First-principles data

Q: What does r2SCAN+rVV10 give for the point defect $\mathrm{Pb_{In}}$ in hexagonal InGaS$_3$ (indium gallium sulfide) (P6$_1$) (1 of 6 replaced)?
A: The substitutional energy is 1.57 eV.